First-principles data

Task: estimate the LAK with a full core hole on r2SCAN geometries result for an O atom (neighbours Zn at 1.96 Å (which has 5 O), Zn at 2.01 Å (4 O), Zn at 2.09 Å (4 O), In at 2.13 Å (5 O)) in a-InGaZnO$_4$ obtained at a quenching rate of 3 K ps⁻¹ (sample 7, generated by quenching, no defect introduced, smeared by 1 eV, energy axis anchored to the peak position measured for ZnO) (remark: such values missed their lab check; a learned potential made the glass).
Answer: onset of the O K-edge absorption (where the cross-section reaches 0.25 Mb) 532.05 eV, centroid of the O K-edge absorption (over 528 to 548 eV) 538.31 eV, peak energy of the O K-edge absorption (1st of 4 peaks) 534.3 eV, peak energy of the O K-edge absorption (2nd of 4 peaks) 537.6 eV, peak energy of the O K-edge absorption (3rd of 4 peaks) 540.3 eV and peak energy of the O K-edge absorption (4th of 4 peaks) 545.6 eV